First-principles data

We ran RPBE//rev-vdW-DF2 on tetragonal Hf₃Si₂ [P4/mbm, No. 127] and found that its enthalpy of formation at 298 K (harmonic approximation) is -0.773 eV per atom.

When α2-Ti₃Al is calculated with r2SCAN+rVV10//rev-vdW-DF2, the enthalpy of formation at 298 K (harmonic approximation) is -0.310 eV per atom.

We ran rev-vdW-DF2 on Nb4O5 [P42/nmc] (remark: not checked against measurements; open d shells are described poorly without a U) and found that its ΔHf(298 K) from Nb(s) and O₂(g, 1 bar), harmonic approximation is -2.317 eV per atom.

We ran RPBE//rev-vdW-DF2 on orthorhombic WO₂Cl₂ [Pmc2₁, No. 26] (remark: not checked against measurements; has imaginary modes) and found that its harmonic enthalpy of formation at 298 K from solid W, O₂ gas at 1 bar and Cl₂ gas at 1 bar is -1.523 eV per atom.

When C49 HfSi₂ is calculated with optB88-vdW//rev-vdW-DF2, the enthalpy of formation at 298 K (harmonic approximation) is -0.475 eV per atom.

We ran r2SCAN+rVV10//rev-vdW-DF2 on Pt6Si5 [P21/m] and found that its enthalpy of formation at 298 K (harmonic approximation) is -0.704 eV per atom.

We ran r2SCAN+rVV10//rev-vdW-DF2 on V3P [P42/n] (remark: not checked against measurements) and found that its ΔHf(298 K) from V(s) and P(s, black), harmonic approximation is -0.746 eV per atom.

We ran r2SCAN+rVV10//rev-vdW-DF2 on Ni2P [P-62m] (remark: not checked against measurements) and found that its ΔHf(298 K) from Ni(s) and P(s, black), harmonic approximation is -0.503 eV per atom.

When orthorhombic Ti₅P₃ [Pnma, No. 62] is calculated with optB88-vdW//rev-vdW-DF2 (remark: not checked against measurements), the ΔHf(298 K) from Ti(s) and P(s, black), harmonic approximation is -1.139 eV per atom.

We ran optB88-vdW//rev-vdW-DF2 on tetragonal Zr₂Si [I4/mcm, No. 140] and found that its enthalpy of formation at 298 K (harmonic approximation) is -0.734 eV per atom.

When orthorhombic Ti₇Cl₁₆ [Pnnm, No. 58] is calculated with r2SCAN+rVV10//rev-vdW-DF2 (remark: not checked against measurements; open d shells are described poorly without a U; a lower electronic state may exist), the ΔHf(298 K) from Ti(s) and Cl₂(g, 1 bar), harmonic approximation is -1.920 eV per atom.

We ran rev-vdW-DF2 on L12 Pt₃Zn (remark: not checked against measurements) and found that its enthalpy of formation at 298 K (harmonic approximation) is -0.316 eV per atom.